First-principles data

Sr2ScO3Cl [P4/nmm] by DFT (PBEsol) -> bulk modulus B 81 GPa
MgCdZn2Te4 [Pm] by DFT (PBEsol) -> bulk modulus B 43 GPa
V3BC [Cmcm] by MACE-MPA-0 (machine-learned potential) -> bulk modulus B 251 GPa
FeCu2Al4 [I4/mmm] by hybrid DFT (HSE06) -> bulk modulus B 124 GPa
Y3PBi2 [P-3m1] by PET-OMAD-S (machine-learned potential) -> bulk modulus B 68 GPa
Ag4Hg2SeSI4 [Cm] by DFT (r2SCAN) -> bulk modulus B 25 GPa
Cd3Zn3Te2S2Se2 [Cm] by DFT (PBEsol) -> bulk modulus B 54 GPa
Rb2IrO2F4 [C2/m] by DFT (PBEsol) -> bulk modulus B 24 GPa